H6 Sn1 Sr1 in No. 148 was studied in HSE03, where its median energy of optical transitions equals 6.550 eV.
The (110) surface of Ag1 Ni1 Ti1 in No. 107 (11.2 Å film) was studied in hybrid DFT (HSE06), where its theoretical Eg equals 0.00 eV.
HgPb2Br4 in C2/m was studied in PET-MAD-S 1.6 (machine-learned potential), where its mean atomic volume equals 41.3 Å^3/atom.
The (100) surface of Ag3 Mg4 in No. 139 (6.6 Å film) was studied in HISS, where its work function equals 3.35 eV.